Computed values

Formula & Case & Theory & Remark & Activation energy of the defect's diffusivity (charge +1, 100 to 400 °C) [eV] & Log10 of the diffusivity's Arrhenius prefactor in cm²/s (charge +1, 100 to 400 °C) \\
\hline
interstitial H in amorphous In-Si oxide (In:Si = 14:1) & 152-atom sample no. 5 & HISS + transition-state theory with r2SCAN prefactors & a learned potential made the glass; the activation energy is too high, to judge by measurements on In-Ga-Zn oxides & 1.38 & -1.7 \\